According to r2SCAN, DyHg<sub>2</sub> (P6/mmm, no. 191) has a CIELAB lightness L* of 77, a CIELAB a* (+ red, − green) of 2, a yellowness (b*) of 6 and a metric chroma C*<sub>ab</sub> of 7.
According to r2SCAN, Mg<sub>3</sub>AlSn<sub>2</sub> (Cmmm, no. 65) has a CIELAB lightness L* of 90, a CIELAB a* (+ red, − green) of 0.00, a yellowness (b*) of 1 and a metric chroma C*<sub>ab</sub> of 1.
According to r2SCAN, HfZrCTe (R3m, no. 160) has a CIELAB lightness L* of 70, a CIELAB a* (+ red, − green) of 2, a yellowness (b*) of 4 and a metric chroma C*<sub>ab</sub> of 5.
At the r2SCAN level, TiV<sub>2</sub>Ru (Immm, no. 71) shows a CIELAB lightness L* of 82, a CIELAB a* (+ red, − green) of -2, a yellowness (b*) of 0.00 and a metric chroma C*<sub>ab</sub> of 2.
According to r2SCAN, Sr<sub>2</sub>Cu<sub>4</sub>Zn<sub>5</sub> (C2/m, no. 12) has a CIELAB lightness L* of 89, a CIELAB a* (+ red, − green) of -2, a yellowness (b*) of 9 and a metric chroma C*<sub>ab</sub> of 9.
At the r2SCAN level, WMo<sub>5</sub> (C2/m, no. 12) shows a CIELAB lightness L* of 81, a CIELAB a* (+ red, − green) of 1, a yellowness (b*) of -1 and a metric chroma C*<sub>ab</sub> of 2.
According to r2SCAN+rVV10, Au<sub>2</sub>Sb<sub>3</sub> (R-3m, no. 166) has a CIELAB lightness L* of 94, a CIELAB a* (+ red, − green) of 0.00, a yellowness (b*) of 1 and a metric chroma C*<sub>ab</sub> of 1.
At the r2SCAN level, Mg<sub>3</sub>Pt<sub>4</sub>Sn (I4/mmm, no. 139) shows a CIELAB lightness L* of 78, a CIELAB a* (+ red, − green) of 4, a yellowness (b*) of 2 and a metric chroma C*<sub>ab</sub> of 5.
According to r2SCAN, Ba<sub>4</sub>SrPa<sub>3</sub>O<sub>12</sub> (Im-3m, no. 229) has a CIELAB lightness L* of 42, a CIELAB a* (+ red, − green) of 0.00, a yellowness (b*) of 0.00 and a metric chroma C*<sub>ab</sub> of 0.00.
According to r2SCAN, Pd2PtCu5 (I4/mmm) has a CIELAB lightness L* of 84, a CIELAB a* (+ red, − green) of 0.00, a yellowness (b*) of 7 and a metric chroma C*<sub>ab</sub> of 7.
According to r2SCAN, HfTa<sub>2</sub>B<sub>6</sub> (P6/mmm, no. 191) has a CIELAB lightness L* of 83, a CIELAB a* (+ red, − green) of 0.00, a yellowness (b*) of 14 and a metric chroma C*<sub>ab</sub> of 14.
At the r2SCAN level, Zr<sub>3</sub>Pd<sub>3</sub>Zn<sub>2</sub> (P6<sub>3</sub>/mcm, no. 193) shows a CIELAB lightness L* of 81, a CIELAB a* (+ red, − green) of -1, a yellowness (b*) of 5 and a metric chroma C*<sub>ab</sub> of 5.